Computed values

Within PET-OMat-S (machine-learned potential), Ta₂W₂Cu [I4/mmm, no. 139] is found to have a K_0 of 223 GPa.
Pt₂Pd₂Ni₅ [C2/m, no. 12] was studied in EAM (force field), where its K_0 equals 191 GPa.
Within MACE-MPA-0+D3(BJ) (machine-learned potential), HfTi2S6 [P-31m] is found to have a K_0 of 44 GPa.
Within r2SCAN, Mn₃PtN [P-4m2, no. 115] is found to have a K_0 of 139 GPa.